Simulation summary

Calculations on an isolated Ag adatom on Pt(111) with r2SCAN+rVV10 (remark: this method missed its lab check on metal adatoms; the program warned about an electronic state) yield an E_ads (vs. isolated atom, negative = bound) of -3.063 eV.
With HSE06 ΔSCF on r2SCAN+rVV10 geometries, we obtain for an N atom (bonded to 2 C and Mo) of intact adsorbed Mo(NMe2)4 on OH-terminated amorphous Al2O3 (7.2 OH nm⁻²) (coverage 0.90 per nm²) (remark: not checked against measurements; one small patch, and a learned potential made the glass; the surface is metastable, as it has a lower form; at best metastable, as a reacted form is lower) a core-level N 1s binding-energy shift (relative to N bonded to 2 C and Mo in gaseous Mo(NMe2)4) of 0.88 eV.
With HSE06 on r2SCAN geometries, we obtain for a Ga atom (bonded to 4 O at 1.83 to 1.87 Å) in amorphous In-Ga mixed oxide with a molar In-to-Ga ratio of 1:1 (defect-free, quenched sample 4) (remark: such values missed their lab check; a learned potential made the glass) a gallium-71 quadrupolar coupling C_Q of 9.4 MHz.
Calculations on an F atom (bonded to Hf; one of 4 alike) of gaseous hafnium tetrafluoride (HfF4) (isolated molecule) with RPBE ΔSCF on r2SCAN+rVV10 geometries (remark: its lab check passed, but lacked some of these elements) yield a F 1s BE (vs. E_vac, one-point calibration to experiment) of 692.42 eV and a F 1s XPS chemical shift referenced to the F atom bonded to H in the free HF molecule of -1.89 eV.
Calculations on one Mn atom on free-standing monolayer h-BN with a four-atom hole (one N and its three neighbours) whose 6 rim atoms each carry one H (where it lands) with r2SCAN+rVV10 (remark: this method missed its lab check) yield an out-of-plane distance from the centre plane of the sheet of 3.20 Å.
With ωB97M-V/SMD//B3LYP-D4, we obtain for H2O2-induced Ge–Ge bond oxidation in a GeH(GeH3)F-GeH3 cluster modeling elemental Ge under aqueous conditions (3 further explicit waters, etchant at 1 mol/L, multistep oxidation) (remark: this method missed its lab check; the change with temperature is unreliable; ωB97M-V's barriers for Ge and SiGe are far above those from measured etch rates) an effective activation Gibbs energy at 80 °C (maximum rise above the lowest preceding minimum, reactants included) of 143.0 kJ/mol and a log10 k (Eyring, per bond, k in s⁻¹, 80 °C, 1 M etchant) of -8.3.
Calculations on the reaction Co(EtCp)* + H* → Co* + EtCpH* on Si-terminated CoSi2(111) (EtCpH: 1-ethylcyclopentadiene) with harmonic transition-state theory on r2SCAN+rVV10//rev-vdW-DF2 (remark: the same calculation in rev-vdW-DF2 missed its lab check on barriers; the saddle is only one stage's, and another may be higher; DFT didn't follow the whole path; the saddle is mainly another motion than the bond's breaking) yield a log10 of the forward rate constant in s⁻¹ at 200 °C, per site at unit coverages of -12.3, a log10 of the forward rate constant in s⁻¹ at 300 °C, per site at unit coverages of -7.9, a log10 of the forward rate constant in s⁻¹ at 400 °C, per site at unit coverages of -4.8 and a log10 of the reverse reaction rate per site in s⁻¹ at unit coverages and 300 °C of 2.4.
With scalar-relativistic r2SCAN, we obtain for an isolated neutral Na–Hg atom pair (lowest electronic state found, classical scattering by the repulsive part of the potential, Na striking Hg at rest, by laboratory energy) (remark: not checked against measurements) a Sn at 111 eV of 80.5 eV Å², a Sn at 334 eV of 144 eV Å², a Sn at 1115 eV of 245 eV Å² and a Sn at 3344 eV of 365 eV Å².